Sr2TeI2 (P-3m1), +1% biaxial strain in the (0001) plane by HSE06+D3 → volume 43.6 Å³ per atom
ordered Mo1.5W0.5IrCu (C222, orthorhombic) by MACE-MPA-0 (machine-learned potential) → volume 14.4 Å³ per atom
CdCs2GeS4 (I-4, tetragonal) by HSE06 → electron effective mass 0.43 electron masses
As2Te2Se (P21/m, monoclinic) by PET-OMat-S (machine-learned potential) → bulk modulus 15 GPa
ZnRh2Nb (I4/mmm, tetragonal) by HSE06 (remark: without LO-TO splitting) → highest zone-center phonon 218 cm⁻¹
AlHf4 (I4/m, tetragonal) by PBEsol → resistivity times mean free path, ρλ (in the basal plane) 12.03 10⁻¹⁶ Ω m², resistivity times mean free path, ρλ (along c) 11.13 10⁻¹⁶ Ω m², Poisson's ratio (Hill average) 0.293, longitudinal speed of sound in a polycrystal 3.855 km/s, transverse speed of sound in a polycrystal 2.086 km/s, elastic Debye temperature 254.2 K
MnPtNi2 (P4/mmm, tetragonal) by SCAN (remark: doubtful: it includes the strain energy of another functional's geometry) → formation energy -0.42 eV per atom
ZrY2P3 (I4/mmm, tetragonal), biaxial ε∥ = -1%, (001) plane by PBEsol → density of states within about 0.2 eV of the Fermi level 0.258 states/eV per atom, energy relative to the unstrained cell 3.869 meV/atom, mean in-plane stress, positive in tension -3.071 GPa
CrBaO3 (Pm-3m, cubic), cell parameters taken from BaMoO3 by r2SCAN → mean distance to the nearest neighbour 2.187 Å, mean distance from the Cr site to its 6 nearest neighbours 2.019 Å
W3VCN3 (P-6m2, hexagonal) by r2SCAN → formation energy -0.56 eV per atom
Ga2BaB2O7 (R32, rhombohedral) by HSE06 → calculated smallest direct gap 5.768 eV
Ga3Ni2Co (P4/mmm, tetragonal) by AM05 → lowest optical phonon at the zone centre (negative if imaginary) 112.2 cm⁻¹
AlIn2 (P4/mmm, tetragonal) by rev-vdW-DF2 → density of states within about 0.2 eV of the Fermi level 0.439 states/eV per atom
Cd2MgO3 (Immm, orthorhombic) by N12 → calculated smallest direct gap 1.117 eV
ordered AgTe0.25S1.75 (P1, triclinic) by PBEsol → mean distance from Te to its nearest neighbour 2.352 Å
GaIrRuCa2Si (Pmm2, orthorhombic), +2.25% [010]/[100] shear strain by PET-MAD-S 1.6 (machine-learned potential) → energy relative to the unstrained cell 2.389 meV/atom, shear stress 1.621 GPa
PtMgSi (F-43m, cubic) by PET-OMAD-S (machine-learned potential) → volume 17.3 Å³ per atom
InNaTl2F6 (I4/m, tetragonal) by r2SCAN → bulk modulus 48 GPa
AlTeSe (P1, triclinic) by HSE06 → calculated band gap 0.72 eV
Co2AlNi2 (C2/m) by PBEsol → mean distance from the Al site to its 12 nearest neighbours 2.493 Å
ordered Cs0.5K0.5NaS (P4mm, tetragonal) by PET-OMat-S (machine-learned potential) → elastic constant C44 7.97 GPa, Poisson's ratio (Hill average) 0.298, longitudinal speed of sound in a polycrystal 3.527 km/s, transverse speed of sound in a polycrystal 1.892 km/s, elastic Debye temperature 204.4 K
ordered Mg0.5Cd0.5Se0.25Te0.75 (Fmm2, orthorhombic) by LDA → calculated band gap 1.27 eV
Sn2GePb5 (Pm, monoclinic), biaxial ε∥ = +3%, (001) plane by PBEsol+SOC → density of states within about 0.2 eV of the Fermi level 0.186 states/eV per atom
K2TlBiI4Br2 (P1) by PBEsol+D3(BJ) (remark: doubtful: it relaxed to a cell whose proportions differ from the given one's by over 8%) → volume 39.7 Å³ per atom